## Ca2AlTaO6 (I4/m)
r2SCAN meta-GGA results
density-of-states mass of conduction electrons: 2.8 m_0
NC (300 K): 1.2e+20 cm^-3
energy separation to the next conduction band: 0.00 eV
hole effective mass mp*: 2.0 m_0
valence-band density-of-states effective mass: 7.5 m_0
effective density of states in the valence band at 300 K: 5.2e+20 cm^-3

## Ca2SnMoO6 (No. 14)
r2SCAN meta-GGA results
density-of-states mass of conduction electrons: 3.9 m_0
NC (300 K): 1.9e+20 cm^-3
E(next same-spin CB) − E(lowest CB): 0.00 eV
exchange splitting between the conduction band minima of the two spin channels: 0.72 eV
hole effective mass mp*: 6.1 m_0
valence-band density-of-states effective mass: 6.9 m_0